First-principles data

crystal & symmetry & system & functional & remark & magnetic moment per atom [Bohr magnetons per atom] & observed \\
\hline
gamma-Ni & - & - & GGA-PBE & - & 0.64 & saturation moment per atom = 0.6 μB (bulk value) \\
orthorhombic MnFe₂Co₂ & Immm & - & r2SCAN+rVV10 & - & 2.39 & - \\
tetragonal CaMnSi & P4/nmm & - & GGA-PBE & - & 0.66 & - \\
monoclinic Co₃Pd₄(100) surface & C2/m & t_film = 5.2 Å & DFT-LDA & - & 1.04 & - \\
Heusler MnNi₂Sb(110) surface & Fm3̄m & t_film = 4.2 Å & r²SCAN & - & 1.29 & - \\
orthorhombic CrSb₂(010) surface & Pnnm & t_film = 10.3 Å & GGA-PBE & not the ground state & 1.06 & - \\
orthorhombic FePtNi₂ & Imma & - & BLYP & - & 1.15 & - \\
trigonal Rb₂LiFeF₆(112̄0) surface & P3̄m1 & t_film = 9.1 Å & GGA-PBE & - & 0.50 & - \\
rhombohedral CoAl(112̄0) surface & R3̄m & t_film = 6.8 Å & GGA-PBE & - & 0.41 & - \\
trigonal Fe₆Sn₃SiGe₂ & P3m1 & - & GGA-PBEsol & - & 0.67 & - \\
alpha-Co(101̄0) surface & P6₃/mmc & t_film = 12.8 Å & GGA-PBE & - & 1.64 & - \\
orthorhombic FeCoNi(010) surface & Imm2 & t_film = 5.3 Å & GGA-PBEsol & - & 1.77 & - \\
Ru & - & film, in (0001) orientation,, thickness ≈ 13 Å, Fe substituted for the outermost Ru & LDA (VWN) & - & 0.78 & - \\
Pd4Co2Si3 & Amm2 & (010) surface, 15.5 Å film & GGA-PBE & - & 0.13 & - \\
tetragonal Ca₂FeO₃Cl & P4/nmm & two-dimensional (2D) nanosheet, layer count 1 & optB88-vdW & - & 0.60 & - \\
MnP₂SnSe₄S₂ & - & two-dimensional (2D) nanosheet & GGA-PBE & - & 0.50 & - \\
trigonal Nb₃Mn₈Al & P3m1 & - & GGA-PBE & - & 0.09 & - \\
rhombohedral MnBi₂Te₄ & R3̄m & two-dimensional (2D) nanosheet, layer count 1 & r2SCAN+rVV10 & - & 0.71 & - \\
cubic MnS & Fm3̄m & - & HSE & - & 2.35 & - \\
L12 PtNi3 & Pm-3m & (111) surface, 8.4 Å film & GGA-PBE & - & 0.66 & - \\
tetragonal CoAg(110) surface & P4/nmm & t_film = 5.8 Å & GGA-PBE & - & 0.91 & - \\
tetragonal WV₂MoO₁₀ & P4̄ & - & vdW-DF-C09 & - & 0.14 & - \\
TiSi & - & film, in (001) orientation,, thickness ≈ 10 Å, Cu substituted for the outermost Si & DFT-LDA & - & 0.02 & - \\
tetragonal Sr₂HfRuO₆(100) surface & I4/m & t_film = 8.5 Å & GGA-PBE & - & 0.20 & - \\